Simulation summary

CuVO3 [#204]
functional: r2SCAN+U
density: 5.68 g/cm³
energy above competing phases: 68 meV/atom
states at Fermi level: 0.07 per eV per atom

SrMnWO6 [#33]
functional: r2SCAN+U
density: 6.47 g/cm³
energy above competing phases: 58 meV/atom

MgZr2SnO6 [Ibca]
functional: r2SCAN+rVV10
density: 5.20 g/cm³
energy above competing phases: 244 meV/atom
cohesive energy: 6.37 eV/atom

La2ScNiPt2C4 [P4/mmm]
functional: DFT-r2SCAN
density: 8.06 g/cm³
energy above competing phases: 395 meV/atom
cohesive energy: 6.11 eV/atom
states at Fermi level: 0.65 per eV per atom

V2O5 [Pnma]
functional: r2SCAN+rVV10
density: 3.55 g/cm³
energy above competing phases: 24 meV/atom
cohesive energy: 5.92 eV/atom
experiment: V2O5 (Pmmn): cohesive energy 5.56 eV per atom; V2O5 (shcherbinaite, Pmmn): density 3.36 g/cm³ (synthetic)

Mg3B2N4 [#71]
functional: DFT-r2SCAN
density: 2.75 g/cm³
energy above competing phases: 167 meV/atom
cohesive energy: 5.03 eV/atom

TiGe2N4 [R-3]
functional: r2SCAN+rVV10
density: 4.60 g/cm³
energy above competing phases: 104 meV/atom
cohesive energy: 5.24 eV/atom

Ag3GaSnO5 [#14]
functional: r2SCAN+rVV10
density: 7.42 g/cm³
energy above competing phases: 37 meV/atom
cohesive energy: 4.21 eV/atom

KFeO2 [#61]
functional: DFT-r2SCAN
density: 3.41 g/cm³
energy above competing phases: -73 meV/atom
cohesive energy: 4.61 eV/atom

Ag2SiO5 [#123]
functional: DFT-r2SCAN
density: 4.59 g/cm³
energy above competing phases: 345 meV/atom
cohesive energy: 3.95 eV/atom
states at Fermi level: 0.43 per eV per atom

Cu2MoTe5 [P-1]
functional: r2SCAN+rVV10
density: 6.74 g/cm³
energy above competing phases: 49 meV/atom
cohesive energy: 3.45 eV/atom
states at Fermi level: 0.26 per eV per atom

NiRh2Sb3 [#187]
functional: r2SCAN+rVV10
density: 9.53 g/cm³
energy above competing phases: 10 meV/atom
cohesive energy: 4.59 eV/atom
states at Fermi level: 0.45 per eV per atom

ScIr2 [#65]
functional: DFT-r2SCAN
density: 15.20 g/cm³
energy above competing phases: 124 meV/atom
cohesive energy: 6.82 eV/atom
states at Fermi level: 0.83 per eV per atom

Ge3Sb4 [#6]
functional: r2SCAN+rVV10
density: 6.02 g/cm³
energy above competing phases: 40 meV/atom
cohesive energy: 3.30 eV/atom
states at Fermi level: 0.11 per eV per atom

α-PbO2-type GeO2 [#60]
functional: DFT-r2SCAN
density: 6.35 g/cm³
cohesive energy: 4.97 eV/atom
experiment: GeO2 (phase not stated): density 4.228 g/cm³ (given as specific gravity); GeO2 (tetragonal, P42/mnm): cohesive energy 4.9919 eV per atom (0 K)

Bi2O3 [#43]
functional: DFT-r2SCAN
density: 6.34 g/cm³
energy above competing phases: 197 meV/atom
cohesive energy: 3.70 eV/atom
experiment: Bi2O3 (P21/c): cohesive energy 1735.6 kJ/mol (298 K, enthalpy of atomisation at 298.15 K); Bi2O3 (monoclinic, P21/c): density 9200 kg/m³

ZnTa2N4 [#92]
functional: DFT-r2SCAN
density: 9.62 g/cm³
cohesive energy: 6.21 eV/atom

GeAs2Se5 [#1], NM calculation
functional: r2SCAN+rVV10
density: 4.22 g/cm³
cohesive energy: 3.10 eV/atom

VWSi2 [#31]
functional: DFT-PBEsol
density: 9.05 g/cm³
states at Fermi level: 0.29 per eV per atom

GeSb4Te4 [#164]
functional: r2SCAN+D4
density: 6.21 g/cm³
energy above competing phases: 29 meV/atom
states at Fermi level: 0.02 per eV per atom
experiment: GeSb4Te4 (trigonal): density 6.507 g/cm³ (calculated from X-ray cell)

Ti3N2 [C2/m], no spin
functional: DFT-r2SCAN
density: 5.09 g/cm³
cohesive energy: 6.36 eV/atom
states at Fermi level: 0.445 per eV per atom

Nb5CdGa3 [P63/mcm]
functional: r2SCAN+rVV10
density: 8.56 g/cm³
energy above competing phases: 165 meV/atom
cohesive energy: 5.14 eV/atom
states at Fermi level: 0.55 per eV per atom

Li8Mn3Ge4O15 [#8]
functional: r2SCAN+U
density: 3.70 g/cm³
energy above competing phases: 42 meV/atom

CuMnTeO4F2 [Pna21]
functional: r2SCAN+U
density: 5.36 g/cm³
energy above competing phases: 56 meV/atom

Er2MoO5 [#84]
functional: DFT-r2SCAN
density: 8.20 g/cm³
energy above competing phases: 60 meV/atom

YSc2Ge [#123]
functional: DFT-r2SCAN
density: 4.42 g/cm³
energy above competing phases: 39 meV/atom
cohesive energy: 4.61 eV/atom
states at Fermi level: 0.87 per eV per atom

Cs8CrO5(N3)3F [#1]
functional: r2SCAN+rVV10
density: 3.99 g/cm³
cohesive energy: 3.99 eV/atom

ScZrFe4 [#216]
functional: DFT-r2SCAN
density: 6.76 g/cm³
energy above competing phases: -11 meV/atom
cohesive energy: 4.94 eV/atom
states at Fermi level: 0.34 per eV per atom

Ni2Sb2Se5 [#12]
functional: r2SCAN+rVV10
density: 6.46 g/cm³
energy above competing phases: 46 meV/atom
cohesive energy: 3.50 eV/atom
states at Fermi level: 0.04 per eV per atom

Lu2MnO4 [P21/c]
functional: r2SCAN+U
density: 8.51 g/cm³

Mn2PtAl [I4/mmm]
functional: DFT-r2SCAN
density: 9.59 g/cm³
cohesive energy: 4.54 eV/atom
states at Fermi level: 0.616 per eV per atom

MoOBr2 [C2/m]
functional: r2SCAN+U+rVV10
density: 4.94 g/cm³
energy above competing phases: 46 meV/atom